Crystal  Symmetry  System  experiment  Method  Remark  Result
orthorhombic Ti5Ru6Al  Immm  neutral interstitial carbon, 24-atom cell, from the pure elements  -  HSE06  doubtful: it includes the strain energy of another functional's geometry  formation energy 2.1 eV
Ta8Ni  I4/mmm  (110) surface, 13.5 Å film  -  PBEsol  -  DOS near EF (about ±0.2 eV) 1.077 states/eV per atom
cubic MgPtTe  F-43m  selenium replacing tellurium, 1 in 8  -  PBEsol  -  ΔE_sub 0.2 eV
luzonite Cu3AsS4  -  -  a = 5.289, c = 10.44 Å (luzonite)  PBEsol  -  a-axis length 5.230 Å; length of lattice vector c 10.42 Å